* V–O bond cleavage in VO(OH)₂-OVO(OH)₂ (a cluster model of V₂O₅) by HF₂⁻ in aqueous solution, pathway with the entering group first bound to the metal, at 1 M etchant with 3 more explicit waters: ωB97M-V/SMD//B3LYP-D4 (remark: this method missed its lab check; the metal has fewer neighbors than in many solids, so may react far more easily than its film; the metal may hold too few waters; ωB97M-V's barriers on metals are below measured ones; forms with a further bridge, which can be much lower, were left out) ZPE part of the Gibbs barrier (25 °C) 17.8 kJ mol⁻¹, thermal enthalpy term in the activation free energy at 25 °C -4.3 kJ mol⁻¹
* the reaction Ni(CO)* → Ni* + CO* on Si-terminated NiSi2(111) precovered with 10.4 Si per nm², 1.15 nm² cell: optB88-vdW//rev-vdW-DF2 (remark: the same calculation in rev-vdW-DF2 missed its lab check on clean surfaces' barriers; the surface itself rearranges) intrinsic activation energy of the surface step, from the adsorbed reactant 1.34 eV, transition-state energy relative to the separately adsorbed products 0.05 eV
* bare (110)-oriented Mo, band of the antisymmetric C-H stretch of CH3 bonded to N (2 modes per cell) at the reacting site before the step NMe2* → MeN=CH2* + H* (earlier: NMe2 is adsorbed alone), cell area 1.1 nm²: PBEsol (remark: such values missed their lab check in r2SCAN+rVV10) intensity-weighted ⟨ν̃_harm⟩ 2964 cm^-1
* reaction Ru(EtCp)2* → Ru(cyclo[C(CHCH3)CHCHCHCH])(EtCp)* + H* on Al-terminated RuAl(100) precovered with 13.6 H per nm², surface cell area 1.61 nm²: harmonic transition-state theory on rev-vdW-DF2 (remark: this method missed its lab check on clean surfaces' barriers; any barrier to entering the layer is left out; may be too fast, as any rise to the separated fragments isn't counted) base-10 logarithm of the reaction probability per incident gas molecule at 300 °C, if not blocked by the layer -0.7
* adsorbate-free Pd (111) facet, Cl atom (bonded to 3 Pd of the surface) of the adsorbed product of the step TiCl4 → TiCl3* + Cl*, coverage = 0.95/nm2: r²SCAN on r²SCAN+rVV10 geometries (remark: the product may have lower forms) Bader charge on Cl in the ground state -0.38 e, net Bader charge of the core-ionized chlorine atom, core-hole charge included 0.01 e, number of electrons gained by the adsorbate on core-hole formation from Bader analysis, which overestimates the charge transfer 0.67
* single Co adatom on the Cu_0.75W_0.25 top layer of Cu(111): PBEsol (remark: the same calculation in r2SCAN+rVV10 missed its lab check on metal adatoms; functionals disagree on its spin; the added element's arrangement is assumed; one such structure, met by chance) adsorption energy vs. the gas-phase atom in the incorporated or restructured geometry -5.279 eV
* a single Ag adatom on Ti(0001) under 3% of biaxial tension: RPBE (remark: the same calculation in r2SCAN+rVV10 missed its lab check on metal adatoms) energy change on adsorbing an isolated atom on the surface (negative if bound) -2.377 eV
* cobalt silicide (CoSi) (P2₁3), isolated 0.76 nm thick (111) slab, top surface Co-terminated (cut 0.71 Å above the next Si layer), bottom surface different, 12 atomic layers, ordered F coverage of 3 nm⁻² on the top surface only: PBEsol on rescaled r²SCAN geometries (remark: this method missed its lab check on elements' work functions) average work function of the top and bottom surfaces 5.27 eV
* W (Im3̄m), random distribution of Sb on the W sublattice, 3.0 defects per 100 lattice sites, static lattice, directionally averaged: PBEsol + Kubo-Greenwood (remark: spin-orbit coupling, which is left out, would probably raise it) residual (zero-temperature) resistivity 26.3 uOhm cm, ratio of residual resistivity ρ_0 to defect content 8.8 μΩ cm per % of sites
* non-crystalline In-Zn oxide of metal composition In:Zn = 1:3, O atom (bonded to 1 In and 3 Zn at 1.92 to 2.19 Å), quenched structure 6, no defects: HSE06 on r²SCAN geometries (remark: such values missed their lab check; a learned potential made the glass) electric quadrupole coupling constant C_Q of the O-17 nucleus 2.11 MHz
* Ni_i in amorphous Y₂Si₂O₇, charge state +1, E_F at midgap, averaged over the lowest-energy site of each cell: r²SCAN+rVV10 on r²SCAN geometries (remark: not checked against measurements; a learned potential made the glass) solution energy referenced to bulk Ni 1.31 eV, formation energy with μ_Ni set to the energy of an isolated Ni atom -3.54 eV
* fluorinated rutile TiO₂(110) surface with 5.2 terminal and 5.2 bridging F atoms per nm², etch step *TiF + HCl(g) → *TiF-Cl + H (on 1 O) (HCl splitting its H-Cl bond), 1.15 nm² surface cell: transition-state theory on rev-vdW-DF2//r²SCAN+rVV10 (remark: not checked against measurements; sensitive to the slab's thickness; the surface is metastable, as it has a lower form) log10(rate/s⁻¹) per free site, from the gas at 1 Torr and 25 °C -19.8, log10(rate/s⁻¹) per free site, from the gas at 1 Torr and 250 °C -10.4, log10(rate/s⁻¹) per free site, from the gas at 1 Torr and 600 °C -5.2, log10(k/s⁻¹) from the adsorbed state at 25 °C -13.3, log10(k/s⁻¹) from the adsorbed state at 250 °C -2.9
* cubic TaN(100), bare before modification, with each of 10.4 N per nm² replaced by 2 O, reaction N(surface) + 2 H2O(g) → 2 O(surface) + NH3(g) + 1/2 H2(g), 0.77 nm² surface cell: rev-vdW-DF2//r²SCAN+rVV10 (remark: not checked against measurements; a rebuilt layer, which a real surface needn't reach; r2SCAN+rVV10's magnetism here may be an artefact; the slab may be too thin; the starting surface has a lower form) average reaction energy from zero to this coverage -2.37 eV, mean energy of reaction for raising the coverage from 7.8 per nm² to this value -1.92 eV
* H/Si₀.₅Ge₀.₅(100)-(2×1) with two H per dimer (one on each atom), band of the bend of GeH bonded to Ge and two Si (2 modes per cell) at the reacting site before the step Si-H* + Hf(NMe2)4 → Si-Hf(NMe2)3* + HNMe2, cell area 1.2 nm²: r²SCAN+rVV10 (remark: not checked against measurements; one random arrangement of the alloy) absolute IR intensity A per cell (E-field perpendicular to the surface) 0.3 km/mol
* SiO₂ film on the GaN(11̄00) substrate, O atom (bonded to 1 Si at 1.58 Å and 1 Ga at 1.79 Å with an angle of 124°; 4.6 Å from the defect's centre; 0.6 Å into the amorphous SiO2 from the interface) at an O vacancy (charge 0; 1.4 Å into the amorphous SiO2 from the interface) in a stack: HSE06 (remark: one small model of the interface) ground-state IAO charge of O -0.87 e
* Mg and Si co-doped wurtzite AlN (8.33% and 8.33% of cation sites, respectively), film orientation (0001), +2% biaxial strain, single quasi-random Al₄₀Mg₄Si₄N₄₈ supercell, lowest unconstrained path located for switching 48 formula units: HSE06 on r²SCAN+rVV10 geometries theoretical bandgap energy (at the transition state) 4.23 eV
* amorphous In-Zn oxide (In:Zn = 1:5), In atom (bonded to 5 O; 2.90 Å from the defect) at an O vacancy (charge +2; the missing O was bonded to 2 In and 2 Zn; nearest metals Zn at 2.0 Å, In at 2.4 Å, Zn at 2.6 Å, In at 2.9 Å and Zn at 3.3 Å): HSE06 on r²SCAN geometries (remark: such values missed their lab check, which had only other elements; a learned potential made the glass) ¹¹⁵In NQCC (C_Q) 218 MHz
* As dangling bond (backed by two Ga and one As) with Se in place of the As near the interface of Al2O3 on As-terminated GaAs(001), interface 2: GaAs(001)/Al₂O₃, lower GaAs face, As termination, 1.2 Å into GaAs: TASK (remark: one site in one model; the same calculation in HSE06 missed its lab check) (0/-1) charge transition level above the VBM of GaAs 0.81 eV, (-1/-2) charge transition level above the VBM of GaAs 1.07 eV
* sphalerite ZnSe, Ge dopant on a Zn site, most stable geometry for each charge state: DD-r²SCAN (remark: not checked against measurements) isotropic elastic dipole in charge state +2 with the Fermi level at the VBM (positive for lattice expansion) 4.8 eV
* gas-phase dissociation IrCp(NCMe)⁻ → IrCp⁻ + MeCN, NCMe: acetonitrile: ωB97M-V//ωB97X-D3(BJ) (remark: not checked against measurements; the ion may have a lower form) 0 K dissociation energy 2.44 eV
* amorphous Ga-Zn oxide (Ga:Zn = 1:5), Zn atom (neighbours O at 1.92, 1.96, 2.00 and 2.08 Å; nearest metal Zn at 2.99 Å), defect-free, quenched sample 6: r²SCAN (remark: not checked against measurements; a learned potential made the glass) Zn 1s binding energy shift in the initial-state approximation, relative to the Zn mean in the pristine film -0.17 eV
* O loss from WOCl₄* to give WCl₄* and O* on the Si-terminated (112) facet of tetragonal-phase WSi₂ already carrying 7.2 H adatoms per nm², surface cell area 1.24 nm²: r²SCAN+rVV10//rev-vdW-DF2 (remark: the same calculation in rev-vdW-DF2 missed its lab check on clean surfaces' barriers; the layer rearranges into a higher form than its reference, and a lower one may exist; the clean surface was searched harder than the layer; DFT didn't follow the whole path; it binds differently on the clean surface) transition-state destabilization relative to the clean surface, both energies referenced to the gas (positive = less stable) 1.00 eV
* 3C-GaP, missing P atom neighboring H in an interstitial position, charge -1, spin 1/2, about Cs symmetry, nucleus: P with 4 Ga at 2.35 to 2.39 Å, 2.39 Å from the atom with the most spin, mean of 2 alike: DD-PBE0 on HSE06 geometries N↑ − N↓ in the atom's Voronoi cell 0.053 electrons
* (2×1) Si(100) with H on every dimer atom, one each, etch step (*Si)Si(OH)3 + H2O(g) + H2O(g) → *SiH + H2O(g) + Si(OH)4(g) (H2O breaking the last Si-Si back bond, with a second H2O as the proton's relay; once the site has reacted with 2 H2O), 1.18 nm² surface cell: transition-state theory on rev-vdW-DF2//r²SCAN+rVV10 (remark: r2SCAN+rVV10 missed its lab check on barriers; a higher saddle may lie on the way; the saddle may be that of another motion) log10(k/s⁻¹) from the adsorbed state at 25 °C -7.3, log10(k/s⁻¹) from the adsorbed state at 250 °C 1.1, log10(k/s⁻¹) from the adsorbed state at 600 °C 5.6
* bare (100)-oriented germanium surface with asymmetric dimers in a primitive (2×2) pattern, surface Ge atom (bonded to 3 Ge, and to Cl of the adsorbate; 0.6 Å below the adsorbate-free surface's top heavy atom; one of 3 alike) beside reacted GeCl4 (split into Cl2Ge (on Ge) and 2 × Cl (on Ge)), coverage = 0.78/nm2: r²SCAN+rVV10 (remark: other products may be lower) smallest bond length d(Ge–Ge) 2.43 Å, longest Ge-Ge bond distance 2.52 Å, surface–adsorbate Ge–Cl bond length 2.44 Å
* SiH₃N(CH₃)₂* on Si-terminated C54-TiSi₂(111) precovered by I* at 5.9 nm⁻², surface cell area 1.36 nm²: optB88-vdW//rev-vdW-DF2 (remark: the same calculation in rev-vdW-DF2 missed its lab check on clean surfaces; an adsorbed state may be short-lived; the layer has a lower arrangement that the search missed; it binds differently on the clean surface) change in adsorption energy relative to the clean surface (positive = weaker binding) 0.34 eV
* interstitial O near the interface of amorphous HfO2 on amorphous InGaZn4O7, 0.1 Å into the amorphous HfO2 from interface 2, bonded to 1 O at charge +2, bonded to 2 Hf + 1 In at charge -2: HSE06 (remark: one site in one model; this method missed its lab check) spacing of the (q/q−1) and (q+1/q) charge transition levels, U_eff = ε(q/q−1) − ε(q+1/q), at q = +1 0.77 eV
* reaction Rh(cod)(Cp)* → Rh(Cp)* + cod* on Rh(111) precovered with 5.1 H per nm², 1.57 nm² cell, cod: 1,5-cyclooctadiene: harmonic transition-state theory on r²SCAN+rVV10//rev-vdW-DF2 (remark: the same calculation in rev-vdW-DF2 missed its lab check on clean surfaces' barriers; DFT didn't follow the whole path; the slab's lower magnetic state isn't used; may be too fast, as any rise to the separated fragments isn't counted) base-10 logarithm of the forward reaction rate constant in s⁻¹ at 200 °C -3.0, base-10 logarithm of the forward reaction rate constant in s⁻¹ at 300 °C 0.0, base-10 logarithm of the forward reaction rate constant in s⁻¹ at 400 °C 2.1
* non-crystalline In–Ga–Zn oxide with [In]:[Ga]:[Zn] = 1:4:1, O atom (neighbours Ga at 1.83 Å (which has 5 O), Zn at 1.83 Å (4 O), Ga at 1.92 Å (3 O); 2.42 Å from the defect) at an O vacancy holding one H (charge -1; as H on metal; the missing O was bonded to 2 Ga and 1 Zn; nearest metals Ga at 1.5 Å, Ga at 1.5 Å, Zn at 2.1 Å, Zn at 3.5 Å and Zn at 3.6 Å): HSE06 on r²SCAN geometries (remark: such values missed their lab check; a learned potential made the glass; metals trap two of the electrons, and in HSE06 such forms are almost never as stable as charge +1) electric quadrupole coupling constant C_Q of the O-17 nucleus 3.96 MHz, electric field gradient asymmetry parameter 0.33
* zinc-blende InP (F-43m), Be on In's site next to P on In's site, charge -1, atom: Be with 4 P at 2.22 Å, part of the defect: PBEsol ΔSCF on r²SCAN geometries (remark: such values missed their lab check, which had only other elements; one k-point can split like atoms by about 0.3 eV) Be 1s core-level shift with respect to Be_In in the -1 charge state -0.18 eV
* amorphous-phase Ga₂O₃, O atom (neighbours Ga at 1.87 Å (which has 4 O), Ga at 1.93 Å (6 O), Ga at 1.94 Å (3 O); 2.72 Å from the defect) at an O vacancy with one H 3.0 Å away (charge -1; as H on metal; the missing O was bonded to 3 Ga; the metals nearest to the vacant site are Ga at 1.5 Å, Ga at 1.8 Å, Ga at 2.3 Å, Ga at 3.2 Å and Ga at 3.5 Å): LAK ΔSCF on r²SCAN geometries (remark: not checked against measurements; a learned potential made the glass; metals trap two of the electrons; without the cell's charged background, about 0.2 eV higher per unit of positive charge) O 1s core-level binding energy shift relative to the O average in the defect-free film -0.14 eV
* rutile GeO2 (P42/mnm), Zn on Ge's site, charge +1, spin 3/2, about C2h symmetry, nucleus: O with 2 Ge at 1.86 Å and 1 Zn at 1.95 Å, 2.84 Å from the atom with the most spin, mean of 2 alike: HSE06 smallest-magnitude principal value of the ¹⁷O hyperfine tensor -4.21 MHz, ¹⁷O principal hyperfine coupling constant (middle by magnitude) -6.44 MHz, principal component of A(¹⁷O) with the largest absolute value -28.2 MHz, core-polarisation term of the isotropic ¹⁷O HFCC 7.18 MHz